r²SCAN run on sulvanite-type Cu3TaSe4 in P-43m, +1.6% uniaxial strain along [111] finished: static dielectric constant ε0 = 7
PBEsol run on wurtzite ZnSe in P6_3mc, no. 186 (remark: doubtful) finished: static dielectric constant ε0 = 10; vs measured: ZnSe (phase not stated): static permittivity = 9.12 (298 K, eps11, clamped and unclamped equal, at 10 kHz)
PBEsol run on monoclinic Lu1 O7 Si2 Y1 in C2, no. 5 finished: static dielectric constant ε0 = 9
PBE+D3(BJ) run on demicheleite-(Cl) (BiSCl) finished: static dielectric constant ε0 = 35
PBEsol run on tetragonal LiInO2, +3.6% biaxial strain in the (001) plane, other dimensions held finished: static dielectric constant ε0 = 36
PBE run on GaAl2PAs2 in I-4m2 finished: static dielectric constant ε0 = 13
PBEsol run on spinel MgGa2O4 in Fd-3m, at 6 GPa finished: static dielectric constant ε0 = 10; vs measured: MgGa2O4 (spinel, Fd-3m) at ambient pressure: static permittivity = 9.3 (maximum value among ceramics)
LDA run on 4H-SiC, +2.25% biaxial strain in the (0001) plane, other dimensions held finished: static dielectric constant ε0 = 11; vs measured: unstrained SiC (4H, P63mc): static permittivity = 10
PBEsol run on cubic ordered Sn0.5Si0.5O2 in F-43m, no. 216 finished: static dielectric constant ε0 = 4
r²SCAN run on tetragonal B1 Nb1 O4 in I4_1/amd, no. 141 finished: static dielectric constant ε0 = 17
PBE run on tetragonal ordered Mg0.5Zn0.5O in P-4m2, no. 115, +4.5% shear strain between [100] and [001] finished: static dielectric constant ε0 = 8
PBE run on hexagonal Br1 Li1 in P6_3/mmc, no. 194 finished: static dielectric constant ε0 = 14; vs measured: Br1 Li1 (Fm-3m): static permittivity = 13.25